- monoclinic V3Te4 (space group C2/m), sheared by +1.5% between the [100] and [010] axes: DFT (PBEsol) net spin moment 0.29 Bohr magnetons per atom